DFT results

When a sheet of Hf2Zr2Se3S5 is calculated with PBE, the computed smallest direct gap is 0.782 eV.

When BiLa2MgO6 [R-3] (at a pressure of 8 GPa) is calculated with PET-MAD-S 1.6 (machine-learned potential), the volume is 13.1 Å³ per atom.

We ran PBE on Al4N6ScY [Cm] (+1.5% equibiaxial strain in (001)) and found that its hole mass (harmonic mean over directions) is 0.508 m_e, its energy relative to the unstrained cell is 3.527 meV/atom and its mean in-plane stress, positive in tension is 3.815 GPa.

When a two-dimensional crystal of CrNbSe4 is calculated with HSE03, the computed band gap is 0.00 eV.

When Ba2HfRuO6 [P4/mmm] (-1.6% biaxial strain in the (001) plane) is calculated with LDA (remark: not the ground state), the density of states within about 0.2 eV of the Fermi level is 0.431 states/eV per atom and the largest spin moment on one atom is 0.014 μB.

We ran GW (G0W0@PBE) on cuprite (Cu2O) and found that its computed band gap is 1.33 eV. In experiments on it, the band gap is 2.17 eV (yellow exciton series).

We ran LDA on C3Si3Sn2Ti2 [R3m] (remark: doubtful: it includes the strain energy of another functional's geometry) and found that its energy of formation is 0.36 eV per atom.

We ran r²SCAN on MoN3W2 [Imm2] (+1.2% equibiaxial strain in (001)) and found that its volume is 10.4 Å³ per atom.

We ran PBEsol on C6Ta5V [P-3m1] and found that its energy of formation is -0.64 eV per atom.

We ran LDA on BaSrSn [Imm2] (remark: doubtful: it includes the strain energy of another functional's geometry) and found that its energy of formation is -0.55 eV per atom.

We ran LDA on GaN2Sc [P3m1] (sheared by +3.6% between the [11-20] and [0001] axes) and found that its hole mass (harmonic mean over directions) is 0.927 m_e.

We ran PBEsol on Ge-I and found that its longitudinal speed of sound in a polycrystal is 5.014 km/s, its transverse speed of sound in a polycrystal is 3.011 km/s and its elastic Debye temperature is 348.7 K. As measured, it has a longitudinal speed of sound of 5400 m/s, or 5.4 km/s (low frequency), a transverse speed of sound of 3.18 km/s (298 K, quasi-isotropic) and a Debye temperature of 374 K (pure).

We ran PET-OMat-S (machine-learned potential) on CoIrSi2 [Pmn21] and found that its lowest optical phonon at the zone centre (negative if imaginary) is 108.3 cm⁻¹.

We ran HSE03 on a two-dimensional crystal of Bi2PbTe4 and found that its computed smallest direct gap is 1.502 eV.

We ran HSE06@PBE on RbAuSe [Cmcm] (+2.4% biaxial strain in the (100) plane) and found that its computed smallest direct gap is 2.821 eV.

When Ga2Ge2Te5 [P-3m1] is calculated with LDA (remark: doubtful: it includes the strain energy of another functional's geometry), the energy of formation is -0.12 eV per atom.